DFT results

[rev-vdW-DF2] O atom adsorbed on Mo(110) at a Cl precoverage of 8.9 nm⁻², 1.12 nm² cell (remark: the layer rearranges into a higher form than its reference, and a lower one may exist): closest O(ads)–Mo(surf) contact = 2.01 Å